First-principles data

CoCuO3 (R-3), neutral Co vacancy, 40-atom cell
functional: r2SCAN
remark: doubtful
total spin magnetic moment of the cell: 15 μ_B

K3B6O10Cl (R3m, rhombohedral), neutral B vacancy defect (VB) (4-fold site), cell size N_atoms = 60
functional: r2SCAN
total spin magnetic moment of the cell: 3 μ_B
largest local spin magnetic moment μ_spin: 0.548 μ_B

Mg2Ag4Ga2OF13 (Pm, monoclinic), dopants on mutually distant sites
functional: r2SCAN+rVV10
remark: doubtful: the reference from which the result counts may be unsound
pair interaction energy (negative = attractive): 0.911 eV

Sr3Sc4O9 (R3, rhombohedral), K replacing Sr (KSr) (site 3 of 3), site fraction 1/6
functional: r2SCAN
substitution energy E_sub: 4.49 eV

(001)-oriented monoclinic MgWO4 surface, thickness t = 9.9 Å
functional: PBE0@PBE
EA: 3.05 eV

(100)-oriented CaTiN2 surface (Pmmn, orthorhombic), thickness t = 7.2 Å
functional: HSE06
mean distance to the closest neighbouring atom: 1.984 Å
geometric slab thickness excluding atomic radii: 5.654 Å
minimum interatomic distance: 1.771 Å

Ac4CoCl5 (Immm), (100) surface, 8.0 Å film
functional: r2SCAN+rVV10
surface formation energy: 0.71 J/m²

TiBrI2 (Amm2, orthorhombic), Hf replacing Ti (HfTi), site fraction 1/8
functional: HSE06+D3(BJ)
remark: doubtful
calculated largest spacing between adjacent energy levels near the Fermi level: 1.049 eV

(010)-oriented GeO2 surface (Cc, monoclinic), thickness t = 13.4 Å
functional: HSE06
remark: doubtful: the cells may differ in a second way, such as a distortion that only some of them made, so their differences needn't come from the stated change
calculated band gap: 4.18 eV
experimental value: bulk GeO2 (rutile, P42/mnm): band gap = 4.6 eV

wadsleyite (Mg2SiO4) (Imma, orthorhombic), C replacing Si (CSi), site fraction 1/8
functional: HSE06
a-axis length: 5.662 Å
lattice parameter b: 11.52 Å
unit-cell parameter c: 8.237 Å
ΔV/V (per-atom volumes): -0.156 %

Zr4PtAg (P4/mmm)
functional: PET-MAD-S 1.6 (machine-learned potential)
formation energy from the elements: -0.43 eV atom⁻¹

Co2PtNi2 (R-3m), (10-11) surface, 6.7 Å film
functional: PBEsol
workfunction: 4.95 eV

(100)-oriented La3Pd surface (Pnma, orthorhombic), thickness t = 10.8 Å
functional: TASK
workfunction: 2.45 eV

ZrNbSb (Pnma), (100) surface, 14.7 Å film
functional: HSE06
workfunction: 2.90 eV

Cu6Zn (R-3, rhombohedral)
functional: r2SCAN+SOC
average DOS within approximately ±0.4 eV of the Fermi level: 0.290 states/eV per atom

CoPtF6 (R-3, rhombohedral), Ga replacing Co (GaCo), site fraction 1/4
functional: PBEsol
total spin magnetic moment of the cell: 8.071 μ_B
largest local spin magnetic moment μ_spin: 2.581 μ_B

PdAgZnIn (F-43m, cubic)
functional: PET-OMat-S (machine-learned potential)
mean atomic volume: 17.2 Å³ per atom

(10-10)-oriented V3Mo3Sb2 surface (R32, rhombohedral), thickness t = 10.1 Å
functional: r2SCAN+SOC
average DOS within approximately ±0.2 eV of the Fermi level: 0.782 states/eV per atom

(001)-oriented CdAs2 surface (P41212, tetragonal), thickness t = 5.1 Å
functional: WC
EA: 3.40 eV

MnRh2Al3 (P4/mmm)
functional: PET-OMat-S (machine-learned potential)
remark: without LO-TO splitting
ω_max(Γ): 381 cm-1

(10-10)-oriented BaCa6 surface (R-3, rhombohedral), thickness t = 4.7 Å
functional: optPBE-vdW
workfunction: 2.77 eV

SnSi11 (C222, orthorhombic), neutral Sn on the Si site (SnSi) (site 5 of 5), cell size N_atoms = 24
functional: GFN1-xTB (tight binding)
calculated largest spacing between adjacent energy levels near the Fermi level: 0.274 eV
calculated occupied-unoccupied gap: 0.274 eV

(110)-oriented La2AsTe surface (P4/mmm, tetragonal), thickness t = 6.3 Å
functional: HSE03
calculated band gap: 0.00 eV

FeNi3P2 (C2/c)
functional: SevenNet-0 (machine-learned potential)
remark: without LO-TO splitting
ω_max(Γ): 441 cm-1

MgZn2HgSTe3 (Pm, monoclinic)
functional: HSE06
orientationally averaged effective hole mass (harmonic average): 0.268 m_e
excess enthalpy over a mechanical mixture of Pm MgZn3STe3 and Pm MgHg3STe3: -6.013 meV/atom

WIr (P4/mmm), (110) surface, 11.7 Å film
functional: PBEsol
calculated band gap: 0.00 eV

Sn2S3Se, Bi replacing Se (BiSe) in a sheet, site fraction 1/6
functional: PBEsol
total spin magnetic moment of the cell: 1 μ_B
largest local spin magnetic moment μ_spin: 0.245 μ_B

MoPd2 (Immm, orthorhombic)
functional: SevenNet-0 (machine-learned potential)
mean atomic volume: 15.2 Å³ per atom

(100)-oriented K3OBr surface (P4/mbm, tetragonal), thickness t = 10.9 Å
functional: mBEEF
EA: 0.98 eV

Co6ZrSi4 (P-6m2, hexagonal), neutral Si on the Co site (SiCo) (12-fold site), cell size N_atoms = 33
functional: r2SCAN
average DOS within approximately ±0.4 eV of the Fermi level: 0.573 states/eV per atom

In7P5Sb2 (Cm), Zn substituting for In (site 6 of 7), 1 in 21
functional: r2SCAN
remark: doubtful
total spin magnetic moment of the cell: 0.110 μ_B
largest local spin magnetic moment μ_spin: 0.017 μ_B

Li5NBr2 (Immm, orthorhombic), Se replacing Br (SeBr), site fraction 1/8
functional: r2SCAN
a-axis length: 3.921 Å
lattice parameter b: 5.999 Å
unit-cell parameter c: 11.52 Å
mean dopant–neighbour distance over the 6 closest atoms: 2.549 Å
ΔV/V (per-atom volumes): -1.336 %